{"compound": "Sc2IrPt", "space_group": "P4/mmm, tetragonal", "method": "r²SCAN", "volume [Å³/atom]": 17.1}
{"compound": "Hf4SbN4Br2", "space_group": "R-3m, rhombohedral", "method": "r²SCAN+rVV10", "volume [Å³/atom]": 17.4}
{"compound": "CaCoH3", "space_group": "Pm-3m", "method": "r²SCAN", "volume [Å³/atom]": 8.8}
{"compound": "Mo3SBr3", "space_group": "R-3, rhombohedral", "method": "r²SCAN", "volume [Å³/atom]": 25.3}